aluminium nitride, Zn substitutional on Al paired with a Hf substitutional on Al, charge +1, spin 1/2, about Cs symmetry, nucleus: N with 3 Al at 1.90 Å and 1 Zn at 2.19 Å, with the most spin
functional: HSE06
principal ¹⁴N hyperfine value (smallest in size): -12.4 MHz
principal ¹⁴N hyperfine value (middle in size): -12.4 MHz
principal ¹⁴N hyperfine value (largest in size): 75.2 MHz
core-polarization part of the isotropic ¹⁴N hyperfine coupling: -29.1 MHz

h-BN [P63/mmc], Al on B's site next to Be on B's site, at the measured lattice, charge +1, spin 1, about C1 symmetry, nucleus: N with 2 B at 1.42 to 1.44 Å and 1 Al at 1.78 Å, 2.83 Å from the atom with the most spin
functional: HSE06
principal ¹⁴N hyperfine value (smallest in size): -1.69 MHz
principal ¹⁴N hyperfine value (middle in size): -2.02 MHz
principal ¹⁴N hyperfine value (largest in size): 14.0 MHz
core-polarization part of the isotropic ¹⁴N hyperfine coupling: -5.34 MHz

β-trisilicon tetranitride, Hf substitutional on Si paired with a C substitutional on Si, charge -1, spin 1/2, about Cs symmetry, nucleus: N with 1 C at 1.38 Å, 1 Si at 1.69 Å and 1 Hf at 2.03 Å, 1.38 Å from the atom with the most spin
functional: HSE06
principal ¹⁴N hyperfine value (smallest in size): -2.10 MHz
principal ¹⁴N hyperfine value (middle in size): -6.88 MHz
principal ¹⁴N hyperfine value (largest in size): -7.25 MHz
core-polarization part of the isotropic ¹⁴N hyperfine coupling: -0.25 MHz

wurtzite GaN [P63mc], F on N's site next to Fe on Ga's site, charge +2, spin 5/2, about Cs symmetry, nucleus: N with 1 Fe at 1.91 Å and 3 Ga at 1.95 to 1.97 Å, 1.91 Å from the atom with the most spin, mean of 2 alike
functional: HSE06
principal ¹⁴N hyperfine value (smallest in size): 3.14 MHz
principal ¹⁴N hyperfine value (middle in size): 3.41 MHz
principal ¹⁴N hyperfine value (largest in size): 6.29 MHz
core-polarization part of the isotropic ¹⁴N hyperfine coupling: -1.89 MHz

sinoite (disilicon dinitride oxide), antisite N on the O sublattice paired with antisite N on the O sublattice, charge -1, spin 1/2, about Cs symmetry, nucleus: N with 2 Si at 1.70 Å, part of the defect and with the most spin
functional: HSE06
remark: this charge is never the stable one
principal ¹⁴N hyperfine value (smallest in size): -11.4 MHz
principal ¹⁴N hyperfine value (middle in size): -12.8 MHz
principal ¹⁴N hyperfine value (largest in size): 102 MHz
core-polarization part of the isotropic ¹⁴N hyperfine coupling: -37.6 MHz